Calculated properties

We ran DFT-r2SCAN on solute Ni atoms in TiSi2 in No. 63 (chemical-potential range limited by precipitation of the pure elements or by vacancies forming spontaneously, without other compounds as competing phases) (remark: this method missed its lab check) and found that its equilibrium activation energy of diffusion by Ti vacancies, from its most stable site (Ti-rich) is 10.03 eV, its equilibrium activation energy of diffusion by Si vacancies, from its most stable site (Ti-rich) is 1.65 eV, its equilibrium activation energy of diffusion by Ti vacancies, from its most stable site (Si-rich) is 6.50 eV and its equilibrium activation energy of diffusion by Si vacancies, from its most stable site (Si-rich) is 2.36 eV.

When solute Y atoms in Ti5Si3 in No. 193 (chemical-potential range limited by precipitation of the pure elements or by vacancies forming spontaneously, without other compounds as competing phases) is calculated with RPBE on r2SCAN geometries (remark: the same calculation in r2SCAN missed its lab check; this route is in doubt), the equilibrium activation energy of diffusion by Ti vacancies, from its most stable site (Ti-rich) is 5.25 eV and the equilibrium activation energy of diffusion by Ti vacancies, from its most stable site (Si-rich) is 4.05 eV.